solid Mg2(C8H17N2)4 (C8H17N2 has SMILES CC[N-]C(C)=NC(C)(C)C), molecular crystal, space group P21/c, 4 formula units per primitive cell, an ordered model of a disordered crystal | rev-vdW-DF2 | d_avg(Mg–N) 2.170 angstrom | average bridged Mg–Mg distance 3.016 angstrom | shortest intermolecular H···H distance 2.20 angstrom | intermolecular d_min(C···H) 2.83 angstrom | shortest intermolecular C···C distance 3.58 angstrom